Calculated properties

When a lanthanum substitutional on beryllium in wurtzite beryllium oxide (P6₃mc, no. 186) (under the most favourable growth conditions for the dopant, Δμ_La = -0.43 eV and Δμ_Be = -0.12 eV relative to the elemental phases) is calculated with r2SCAN with HSE06 band edges (remark: not checked against measurements), the ΔEf(q = +1) with the Fermi energy at the VBM is 1.47 eV and the defect formation energy at mid-gap is 6.26 eV.

When interstitial molybdenum in CuAu-I Ga₀.₅Al₀.₅As (ordered alloy, under the most favorable growth conditions for the defect, Δμ_Mo = -0.13 eV relative to the elemental phase) is calculated with r2SCAN with HSE06 band edges (remark: a lower state may be missing; not checked against measurements), the ΔEf(q = +2) with the Fermi energy at the VBM is 2.16 eV, the ΔEf(q = +1) with the Fermi energy at the VBM is 2.53 eV, the ΔEf(q = 0) with the Fermi energy at the VBM is 3.39 eV and the defect formation energy at mid-gap is 3.39 eV.

We ran HSE06 on interstitial As in FeSi-type RuSi (P213) (with the pure elements as reservoirs) (remark: an unsure finite-size correction; a lower state may be missing; the guest may have taken a host atom's site; not checked against measurements) and found that its ΔEf(q = 0) with the Fermi energy at the VBM is 7.09 eV.

When interstitial oxygen in orthorhombic AsGeSe (Pnna, no. 52) (at the chemical-potential limit giving the lowest formation energy, Δμ(O) = -2.69 eV (elemental reference)) is calculated with r2SCAN+rVV10 with HSE06 band edges (remark: a lower state may be missing; not checked against measurements), the ΔEf(q = 0) with the Fermi energy at the VBM is 1.80 eV, the ΔEf(q = -1) with the Fermi energy at the VBM is 4.02 eV, the ΔEf(q = -2) with the Fermi energy at the VBM is 5.64 eV and the defect formation energy at mid-gap is 1.80 eV.

We ran r2SCAN+rVV10 with HSE06 band edges on a bismuth substitutional on tungsten in 2H-tungsten diselenide (under the most favourable growth conditions for the dopant, Δμ_Bi = -1.09 eV and Δμ_W = -1.83 eV relative to the elemental phases) (remark: a lower state may be missing; not checked against measurements) and found that its ΔEf(q = 0) with the Fermi energy at the VBM is 4.25 eV, its ΔEf(q = -1) with the Fermi energy at the VBM is 4.79 eV and its defect formation energy at mid-gap is 4.04 eV.

When a gallium substitutional on tantalum in ferroelectric lithium tantalate (R3c, no. 161) (growth conditions Δμ_Ga = 0 eV and Δμ_Ta = 0 eV, measured from the elemental solids or gases) is calculated with r2SCAN with HSE06 band edges (remark: not checked against measurements), the ΔEf(q = -2) with the Fermi energy at the VBM is 11.25 eV and the defect formation energy at mid-gap is 5.82 eV.

When a boron substitutional on silicon in 4H-silicon carbide (Wyckoff 2b site with 4 C neighbours, mean distance 1.89 Å, under the most favourable growth conditions, Δμ_B = -0.16 eV and Δμ_Si = -0.59 eV relative to the elemental phases) is calculated with r2SCAN with HSE06 band edges + a hydrogenic model with r2SCAN's band mass (remark: not checked against measurements), the ΔEf(q = 0) with the Fermi energy at the VBM is 2.79 eV.

We ran r2SCAN+rVV10 with HSE06 band edges on a carbon substitutional on boron in h-boron nitride (under the most favourable growth conditions for the dopant, Δμ_C = 0 eV and Δμ_B = -1.77 eV relative to the elemental phases) (remark: not checked against measurements) and found that its ΔEf(q = +1) with the Fermi energy at the VBM is -0.81 eV, its ΔEf(q = 0) with the Fermi energy at the VBM is 2.66 eV, its ΔEf(q = -1) with the Fermi energy at the VBM is 7.96 eV and its defect formation energy at mid-gap is 1.95 eV.

We ran r2SCAN with HSE06 band edges on a substitutional cadmium atom in cubic carbon (Fd-3m, no. 227) (under the most favourable growth conditions for the dopant, Δμ_Cd = 0 eV and Δμ_C = 0.12 eV relative to the elemental phases) (remark: not converged with the cell's size; not checked against measurements) and found that its ΔEf(q = +2) with the Fermi energy at the VBM is 13.92 eV, its ΔEf(q = +1) with the Fermi energy at the VBM is 14.05 eV, its ΔEf(q = 0) with the Fermi energy at the VBM is 15.84 eV, its ΔEf(q = -1) with the Fermi energy at the VBM is 18.54 eV, its ΔEf(q = -2) with the Fermi energy at the VBM is 22.23 eV and its defect formation energy at mid-gap is 15.84 eV.

We ran r2SCAN with HSE06 band edges on interstitial N in zinc-blende GaAs (F-43m) (in the growth that favours it most, with chemical potentials relative to the elements of -1.03 eV for N) (remark: a lower state may be missing; not checked against measurements) and found that its ΔEf(q = +1) with the Fermi energy at the VBM is 3.88 eV, its ΔEf(q = -1) with the Fermi energy at the VBM is 4.80 eV and its ΔEf(q = -3) with the Fermi energy at the VBM is 8.39 eV.

We ran r2SCAN with HSE06 band edges on a ruthenium substitutional on zinc in zinc blende ZnSe (under the most favourable growth conditions for the dopant, Δμ_Ru = 0 eV and Δμ_Zn = -0.92 eV relative to the elemental phases) (remark: not checked against measurements) and found that its ΔEf(q = +2) with the Fermi energy at the VBM is 0.85 eV, its ΔEf(q = +1) with the Fermi energy at the VBM is 1.34 eV, its ΔEf(q = 0) with the Fermi energy at the VBM is 2.46 eV, its ΔEf(q = -1) with the Fermi energy at the VBM is 4.20 eV and its defect formation energy at mid-gap is 2.46 eV.

When interstitial tantalum in tetragonal perovskite lead titanate (at the chemical-potential limit giving the lowest formation energy, Δμ(Ta) = -4.48 eV (elemental reference)) is calculated with r2SCAN with HSE06 band edges (remark: a lower state may be missing; the guest may have taken a host atom's site; not checked against measurements), the ΔEf(q = +4) with the Fermi energy at the VBM is -2.42 eV and the ΔEf(q = +2) with the Fermi energy at the VBM is 2.54 eV.